Calculated properties

Q: What does hybrid DFT (HSE06) give for the (110) surface of NaSrAs [F-43m] (12.6 Å film)?
A: The theoretical band-gap energy is 1.38 eV.

Q: What does DFT (r2SCAN) give for Sc4SnBiN2 [P-6m2]?
A: The a-axis length is 3.339 Å and the length of lattice vector c is 14.36 Å.

Task: estimate the DFT (r2SCAN) result for Ge substituting for Si in ε-FeSi-type nickel monosilicide (1 in 16).
Answer: DOS within ~0.4 eV of E_F 0.335 states/eV per atom

Q: What does DFT (r2SCAN) give for Ag substituting for Au (7-fold site) in Au4Sn2Sb [P21/m] (1 in 16)?
A: The a-axis length is 6.476 Å, the lattice constant b is 5.660 Å, the length of lattice vector c is 8.727 Å, the ⟨d⟩ from the doped site to its 7 NNs is 2.897 Å and the relative change in volume per atom is 0.223 %.